Simulation summary

SiI4 adsorbed on Si-terminated TaSi2(10-12) by rev-vdW-DF2 (remark: some starts fell apart, so it may be short-lived) -> nearest-neighbour I_ads–Ta_surf distance 3.01 angstrom, nearest-neighbour I_ads–Si_surf distance 3.09 angstrom, longest intra-adsorbate I-Si bond length 2.59 angstrom
SiH₂I₂ adsorbed on clean cubic TaN(100) (distorted), molecular adsorption, coverage 0.65 nm⁻² by r2SCAN+rVV10 (remark: the thin slab distorts; the surface is metastable, as it has a lower form; at best metastable, as a reacted form is lower in r2SCAN+rVV10) -> shortest interfacial I-Ta bond, adsorbate I to substrate Ta 2.94 angstrom, shortest interfacial Si-N bond, adsorbate Si to substrate N 1.75 angstrom, maximum change in I–Si bond length upon adsorption 0.363 angstrom, maximum change in Si–H bond length upon adsorption -0.002 angstrom